formula; symmetry; system; functional; result
Sr₂ZnO₃; Pnma; (100) biaxial strain, ε = +1%; r²SCAN; "maximum first-shell bond length around oxygen 2.025 Å; perpendicular strain ε_⊥ along the (100) normal -0.835 %"
Mg3ZnO4; Cmmm; +1% biaxial strain in the (001) plane; r²SCAN; "maximum first-shell bond length around oxygen 2.155 Å; perpendicular strain ε_⊥ along the (001) normal -0.518 %"
ditantalum pentoxide; Pmmn; -1% uniaxial strain parallel to [001]; r²SCAN; "maximum first-shell bond length around oxygen 2.207 Å; average lateral strain 0.173 %"
orthorhombic lanthanum indium oxide; -; -1.5% uniaxial strain parallel to [100]; r²SCAN; "maximum first-shell bond length around oxygen 2.496 Å; average lateral strain 0.539 %"
ordered PbHf₀.₅Ti₀.₅O₃; Imm2; external pressure of 12 GPa; PBEsol; "maximum first-shell bond length around oxygen 2.066 Å; volumetric change -8.358 %"
indium orthoniobate; Pnc2; (001) biaxial strain, ε = +1.2%; r²SCAN; "maximum first-shell bond length around oxygen 2.200 Å; perpendicular strain ε_⊥ along the (001) normal -1.242 %"
Li₅CuO₄; C2/m; (100) biaxial strain, ε = -1%; HSE06; "maximum first-shell bond length around oxygen 1.959 Å; perpendicular strain ε_⊥ along the (100) normal 0.759 %"
KNbO3; Amm2; -0.8% biaxial strain in the (010) plane; r²SCAN; "maximum first-shell bond length around oxygen 1.979 Å; perpendicular strain ε_⊥ along the (010) normal 0.485 %"
yttrium orthoniobate; P2/c; -2.4% uniaxial strain parallel to [100]; HSE06; "maximum first-shell bond length around oxygen 1.947 Å; average lateral strain 0.778 %"
Sr2SnO4; Cmce; -; HSE06; maximum first-shell bond length around oxygen 2.051 Å
Rh2O3(II)-type diindium trioxide; -; (010) biaxial strain, ε = -1.5%; HSE06; "maximum first-shell bond length around oxygen 2.264 Å; perpendicular strain ε_⊥ along the (010) normal 1.300 %"
tin(IV) oxide; Pbca; -; HSE06; maximum first-shell bond length around oxygen 2.287 Å
Sn2O3; C2/m; +1% biaxial strain in the (001) plane; r2SCAN+D3(BJ); "maximum first-shell bond length around oxygen 2.116 Å; perpendicular strain ε_⊥ along the (001) normal -0.333 %"
Ag₂ZnSiO₄; Pc; (001) biaxial strain, ε = -1.5%; HSE06; "maximum first-shell bond length around oxygen 1.638 Å; perpendicular strain ε_⊥ along the (001) normal 1.862 %"
Sc4TiO8; C2/m; -0.75% biaxial strain in the (010) plane; r²SCAN; "maximum first-shell bond length around oxygen 2.378 Å; perpendicular strain ε_⊥ along the (010) normal 0.374 %"
CuAgAl₂C₂O₂Cl₈; P1; -1.5% uniaxial strain parallel to [010]; r2SCAN+D3(BJ); "maximum first-shell bond length around oxygen 1.131 Å; average lateral strain 0.416 %"
gadolinium disilicate; C2/m; (100) biaxial strain, ε = +1.5%; PBEsol; "maximum first-shell bond length around oxygen 1.646 Å; perpendicular strain ε_⊥ along the (100) normal -1.316 %"
m-hafnium(IV) oxide; -; +1% uniaxial strain parallel to [001]; r²SCAN; "maximum first-shell bond length around oxygen 2.252 Å; average lateral strain -0.228 %"
NS₂O; P-1; external pressure of 6 GPa; r2SCAN+D3(BJ); "maximum first-shell bond length around oxygen 1.470 Å; volumetric change -21.23 %"
ZnTiO3; P-1; +1% biaxial strain in the (001) plane; r²SCAN; "maximum first-shell bond length around oxygen 2.212 Å; perpendicular strain ε_⊥ along the (001) normal -1.109 %"
thortveitite-type scandium pyrosilicate; -; (100) biaxial strain, ε = -3%; r²SCAN; "maximum first-shell bond length around oxygen 1.618 Å; perpendicular strain ε_⊥ along the (100) normal 2.475 %"
hafnium germanate; Cmmm; (001) biaxial strain, ε = +2%; r²SCAN; "maximum first-shell bond length around oxygen 2.136 Å; perpendicular strain ε_⊥ along the (001) normal -1.170 %"
PtSeSO₈; Cm; (010) biaxial strain, ε = -0.8%; r2SCAN+D3(BJ); maximum first-shell bond length around oxygen 1.717 Å
beta-silver aluminium oxide; -; -; r²SCAN; maximum first-shell bond length around oxygen 1.763 Å